Crystal	System	Functional	Intrinsic atomic orbital (IAO) charge of the Mo atom [e]	Summed intrinsic-atomic-orbital charge over the acetate ligand [e]	net charge on the oxo O atom from IAO population analysis [e]	Mean q_IAO per OH ligand [e]	Average intrinsic atomic orbital (IAO) charge per coordinated water molecule [e]	Most positive H atomic charge (IAO) [e]
[MoO(C₂H₃O₂)(OH)₂(H₂O)₂] in aqueous solution	distorted octahedral, doublet, ligand bound by 1 carboxyl O; ligand, in any protonation state: acetate	ωB97M-V/SMD//B3LYP-D4 with no outer waters	1.79	-0.59	-0.57	-0.46	0.15	0.444